{"compound": "freestanding HfO2 membrane with (101) faces and 6 cation layers, derived from the tetragonal P42/nmc polymorph", "system": "bare slab with 2 Y replacing Hf in the second cation layer and 1 oxygen vacancy per 45 Å² in-plane cell, indices in the 3.6 × 3.6 × 5.2 Å basis", "method": "PBEsol on r2SCAN+rVV10 geometries", "remark": "not checked against measurements; the doped film is only metastable", "solution energy E_sol with respect to C-type Y2O3 and monoclinic HfO2 [eV per Y]": -0.671, "change in vacuum-level discontinuity on dopant incorporation (surface near the dopants minus remote surface) [eV]": -1.05}